Calculated properties

r2SCAN predicts that Al interstitial at the 90° Shockley partial dislocation in cubic Si in Fd-3m (Burgers vector 1/6⟨112⟩, line along ⟨110⟩, glide plane (111), core structure: glide set, with the single-period reconstruction, one defect per 15.4 Å of line) (remark: not checked against measurements) has an ε(+1/0) − E_VBM,bulk at the core of 0.31 eV and an ε(0/-1) − E_VBM,bulk at the core of 0.50 eV.
RPBE//rev-vdW-DF2 gives bond scission in Mo(NH)I* to give MoI* and NH* on a β-Mo2N(001) slab terminated by Mo and N atoms (remark: the program warned about an electronic state; a lower path, on which other bonds change too, may exist) an activation barrier relative to the adsorbed reactant of 1.54 eV.